Ba₃SrZn₂W₂O₁₂ (R3m, no. 160) was studied in r²SCAN shifted to the HSE06 gap, where its long-wavelength index of refraction equals 2.11, its high-frequency dielectric constant equals 4.47, its refractive index at 589 nm equals 2.17, its double refraction at long wavelengths equals 0.001, its optical anisotropy Δn (589 nm) equals 0.001 and its Abbe number equals 29.